Formula, Case, Theory, Remark, Result
monoclinic (P21/c) HfO2 with Sn on 18.8% of the cation sites, "stress-free, one quasi-random Hf26Sn6O64 cell", HSE06 on r2SCAN+rVV10 geometries, not checked against measurements, "offset of the highest occupied level from that of the polar Pca2_1 phase, aligned at the anions 0.09 eV; anion-aligned conduction band edge, with the polar Pca21 phase's conduction band edge as zero -0.09 eV"
amorphous In-Zn oxide (In:Zn = 1:1), "O atom (bonded to 3 In and 1 Zn; 3.31 Å from the defect) at an O vacancy holding one H (charge +1; as H on metal; the missing O was bonded to 4 In; nearest metals In at 2.1 Å, In at 2.2 Å, In at 2.8 Å, Zn at 3.2 Å and In at 3.2 Å)", HSE06 on r2SCAN geometries, such values missed their lab check; a learned potential made the glass; includes a lasting rearrangement of the glass, ¹⁷O C_Q 2.60 MHz